First-principles data

Compound; Space group; Method; Remark; Total-energy difference E − E_Cm [meV per atom]
MgZnO2; R-3m; PBE; doubtful: it includes the strain energy of another functional's geometry; 39.10